First-principles data

CoSi2 (Fm-3m, cubic), fluorite, under uniaxial compressive stress in the [111] direction by RPBE (remark: not checked against measurements; in r2SCAN an instability sets in before the peak) -> ideal compressive strength (first peak of the true stress) 53.5 GPa, engineering compressive strain at the peak stress 18 %